Crystal; Space group; Theory; Calculated Eg [eV]
Na2Li2AsBr; R3m; HSEsol; 0.59